| crystal | symmetry | method | result |
|---|---|---|---|
| orthorhombic KAuS₂ | Pbam | r²SCAN | atomic volume 25.3 Å³/atom |
| tetragonal Nb₉Ni₄Ge | I4/mcm | r²SCAN | enthalpy of formation -0.23 eV/atom |
| orthorhombic AsTeS | Pba2 | r2SCAN+D4, harmonic | min ω_opt(Γ) (r2SCAN, < 0 if imaginary) -11 cm⁻¹; highest Γ-point phonon frequency without LO-TO splitting (r2SCAN) 370 cm⁻¹; lowest phonon frequency at cell-doubling wave vectors from r2SCAN (negative values denote imaginary modes) -7 cm⁻¹; most negative vibrational frequency with the r2SCAN meta-GGA (0 if all frequencies are real) -11 cm⁻¹; highest r2SCAN phonon frequency 377 cm⁻¹ |
| cubic Rb₂TaSbO₆ | Fm3̄m | r²SCAN | atomic volume 13.0 Å³/atom |
| Be2SiC2 | P42/nmc | r²SCAN | net spin moment 0.00 μB per atom |
| KVWCl6 | P1 | r2SCAN+U+rVV10 | atomic volume 27.2 Å³/atom |
| triclinic Fe₂Mo₂O₁₀H₃ | P1̄ | r2SCAN+U | net spin moment 0.00 μB per atom |
| rhombohedral Na₃VO₃Se | R3c | HSE06 | calculated band gap 4.08 eV |